With evGW0@r2SCAN, we obtain for TeSeO6 (space group No. 148) (-1.2% uniaxial strain along [0001]) a calculated band-gap energy of 3.08 eV.
Calculations on ZnCoMn2 (space group No. 99) with hybrid DFT (HSE06) yield a calculated band-gap energy of 0.00 eV.
With DFT (r2SCAN), we obtain for Zr2HfY (space group No. 65) a calculated band-gap energy of 0.00 eV.
Calculations on BaRbAs (space group No. 216) (on the lattice of RbBaP) with hybrid DFT (HSE06) yield a calculated band-gap energy of 1.52 eV.